r²SCAN run on La3GeC (space group Pnma), (101) surface finished: surface energy γ = 0.87 J/m²
r²SCAN+rVV10 run on Ga4SnSb2Te (space group I-42m), (112) surface (remark: may be polar) finished: surface energy γ = 0.73 J/m²
r²SCAN run on Sc3NiPt2 (space group P-3m1), (11-20) surface, no spin finished: surface energy γ = 1.33 J/m²
r²SCAN run on K2(NO2)(NO3) (space group P21/m), (001) surface finished: surface energy γ = 0.18 J/m²
r²SCAN run on Fe3Pd4 (space group C2/m), (31-1) slab finished: surface energy γ = 1.65 J/m²
r²SCAN run on Ca2GeS4 (space group Pnma), (121) slab finished: surface energy γ = 0.56 J/m²
r²SCAN run on As2O9SrTa2 (space group R-3m), (0001) slab finished: surface energy γ = 0.03 J/m²
r²SCAN run on Mg2ScSbO6 (space group R-3), (0001) surface finished: surface energy γ = 1.36 J/m²
r²SCAN run on Ru2TiGe (space group Fm-3m), (100) surface finished: surface energy γ = 2.85 J/m²
r²SCAN run on Cs6Cu12ScTi2Mo2ReTe8Se12S4 (space group Pm), (001) surface (remark: may be polar) finished: surface energy γ = 0.19 J/m²
r²SCAN+D4 run on GeSe (space group Pnnm), (210) slab finished: surface energy γ = 0.29 J/m²
r²SCAN run on Rb6Cu3Mn2TaSe4S8 (space group Fddd), (012) surface finished: surface energy γ = 0.21 J/m²
r²SCAN run on Cu2SSe (space group P-3m1), (0001) slab finished: surface energy γ = 0.04 J/m²
r²SCAN+U+rVV10 run on CrF6Li (space group P-1), (20-1) slab finished: surface energy γ = 0.21 J/m²
r²SCAN run on Co8Li3Si8Ti3V5 (space group Pmm2), (111) slab, ISPIN = 1 (remark: may be polar) finished: surface energy γ = 2.45 J/m²
r²SCAN run on MnMoN2 (space group P6_3/mmc), (0001) slab finished: surface energy γ = 1.78 J/m²
r²SCAN run on K7NaO12Sn8 (space group R32), (0001) slab (remark: may be polar) finished: surface energy γ = 0.49 J/m²
r²SCAN run on Be8S5Se3 (space group Cm), (010) slab finished: surface energy γ = 0.58 J/m²
r²SCAN run on CaLi4S2Si2 (space group P-3m1), (01-11) slab finished: surface energy γ = 0.63 J/m²
r²SCAN run on AsNb (space group P-6m2), (10-10) slab finished: surface energy γ = 2.18 J/m²
r²SCAN run on W5Ni2Rh3Ir6 (space group Pm), (20-3) surface, no spin finished: surface energy γ = 3.02 J/m²
r²SCAN run on Hf2OsTa (space group Fm-3m), (210) slab finished: surface energy γ = 2.10 J/m²
r²SCAN+rVV10 run on NaLa3Te4 (space group P63/mmc), (0001) surface finished: surface energy γ = 0.38 J/m²
r²SCAN+rVV10 run on AlHg2LiMg2S6 (space group P1), (110) slab finished: surface energy γ = 0.52 J/m²
r²SCAN run on Ba2O6TaZn (space group Fm-3m), (110) slab finished: surface energy γ = 0.90 J/m²
r²SCAN+U+rVV10 run on alpha-Cu3O8V2, (210) slab finished: surface energy γ = 0.86 J/m²
r²SCAN run on zinc-blende GeSi, (110) slab finished: surface energy γ = 1.44 J/m²
r²SCAN run on N5ScZr3 (space group Cm), (31-2) slab finished: surface energy γ = 1.33 J/m²
r²SCAN+rVV10 run on Ga6Mg4Se13 (space group I-43m), (310) slab (remark: may be polar) finished: surface energy γ = 0.48 J/m²
r²SCAN run on Heusler Co2GaHf, (110) slab finished: surface energy γ = 2.17 J/m²
r²SCAN+U+rVV10 run on Li2O11V4 (space group C2/m), (110) slab finished: surface energy γ = 0.35 J/m²
GGA-PBEsol run on Zr2Si3 (space group Pmmn), (001) surface finished: surface energy γ = 1.71 J/m²